With r²SCAN, we obtain for a neutral Li vacancy in LiVO2 (I41/amd) (32-atom cell) an average DOS within approximately ±0.4 eV of the Fermi level of 0.455 states/eV per atom, a spin polarisation near the Fermi level of 3.67 %, a M_tot per cell of 0.177 μ_B and a maximum local spin moment of 1.484 μ_B. With SOGGA, we obtain for Sc substituting for Au in Au (Im-3m) (1 in 32) an average DOS within approximately ±0.4 eV of the Fermi level of 0.278 states/eV per atom. Calculations on NiPdTi2Si4 (Pm) with optPBE-vdW yield an average DOS within approximately ±0.4 eV of the Fermi level of 0.439 states/eV per atom. Calculations on NbIr5 (P2/m) with DFT-LDA yield an average DOS within approximately ±0.4 eV of the Fermi level of 0.695 states/eV per atom. Calculations on the neutral point defect V_{Mg} in CuAgRhY3Mg3 (P3) (27-atom cell) with BLYP yield an average DOS within approximately ±0.4 eV of the Fermi level of 0.769 states/eV per atom. With GGA-PBEsol, we obtain for the point defect Au_{Co} in Co3Rh3Mo2 (P-6m2) (1 in 9) an average DOS within approximately ±0.4 eV of the Fermi level of 0.886 states/eV per atom, a spin polarisation near the Fermi level of -1.93 %, a M_tot per cell of 4 μ_B and a maximum local spin moment of 0.645 μ_B. Calculations on the point defect P_{C} (next to 3 Hf and 3 W) in TiWHf2C4 (R3m) (1 in 16) with r2SCAN+D3(BJ) yield an average DOS within approximately ±0.4 eV of the Fermi level of 0.175 states/eV per atom. Calculations on the point defect Na_{Mo} (site 1 of 2) in MoN (molybdenum mononitride) (P31c) (1 in 16) with GGA-PBEsol yield an average DOS within approximately ±0.4 eV of the Fermi level of 0.430 states/eV per atom. With BEEF-vdW, we obtain for the neutral point defect v_{Ni} (8-fold site) in Ni2VTe3 (P21/m) (24-atom cell) an average DOS within approximately ±0.4 eV of the Fermi level of 0.702 states/eV per atom. With GGA-PBEsol, we obtain for the neutral point defect Ti_{Co} in CoTa2Ti2 (I4/mmm) (25-atom cell) (remark: doubtful: the average over energy may be far from the value at the Fermi level itself, and can even change the other way) an average DOS within approximately ±0.4 eV of the Fermi level of 1.148 states/eV per atom. With r2SCAN+SOC, we obtain for Ni4LaB (P-31m) an average DOS within approximately ±0.4 eV of the Fermi level of 0.552 states/eV per atom. Calculations on the neutral point defect Hf_{V} in Mn4VHf (F-43m) (24-atom cell) with LAK (remark: doubtful) yield an average DOS within approximately ±0.4 eV of the Fermi level of 0.889 states/eV per atom, a spin polarisation near the Fermi level of 6.49 %, a M_tot per cell of 22.32 μ_B and a maximum local spin moment of 2.479 μ_B. Calculations on Sn2FeNb6 (P31m) with optB88-vdW yield an average DOS within approximately ±0.4 eV of the Fermi level of 0.820 states/eV per atom. With HSE, we obtain for a neutral Sn vacancy (4-fold site) in SnSi3C (Cm) (30-atom cell) an average DOS within approximately ±0.4 eV of the Fermi level of 0.166 states/eV per atom. Calculations on Sn2In2AlPtSr3 (Amm2) with r²SCAN yield an average DOS within approximately ±0.4 eV of the Fermi level of 0.416 states/eV per atom and a Sr3PtIn3Sn2–Sr3PtAl3Sn2 mixing energy (P-62m endmembers as reference) of -0.440 meV atom⁻¹. Calculations on the point defect In_{Au} in Al3AuSc2 (R-3m) (1 in 8) with r²SCAN yield an average DOS within approximately ±0.4 eV of the Fermi level of 0.644 states/eV per atom. With r2SCAN+SOC, we obtain for a vanadium substitutional on Au in β-AuTi3 (Pm-3n) (1 in 8) an average DOS within approximately ±0.4 eV of the Fermi level of 1.172 states/eV per atom. Calculations on the neutral point defect v_{V} in VTi5C3 (Cmmm) (36-atom cell) with DFT-LDA yield an average DOS within approximately ±0.4 eV of the Fermi level of 0.769 states/eV per atom. With HSE, we obtain for the point defect Hg_{Zn} (9-fold site) in Al7Zn4Y3 (C2/m) (1 in 12) an average DOS within approximately ±0.4 eV of the Fermi level of 0.300 states/eV per atom. Calculations on AlZnBaSi2 (I-4m2) with HSE yield an average DOS within approximately ±0.4 eV of the Fermi level of 0.304 states/eV per atom. With HSE12s, we obtain for AlNiRuNb (I-4m2) an average DOS within approximately ±0.4 eV of the Fermi level of 0.181 states/eV per atom. With vdW-DF-C09, we obtain for In2CoFeTi4 (P-1) an average DOS within approximately ±0.4 eV of the Fermi level of 0.874 states/eV per atom. Calculations on β-molybdenum digermanide with OFR2 yield an average DOS within approximately ±0.4 eV of the Fermi level of 0.240 states/eV per atom. Calculations on Al4Ru5Ta (P-1) with rev-vdW-DF2 yield an average DOS within approximately ±0.4 eV of the Fermi level of 0.610 states/eV per atom.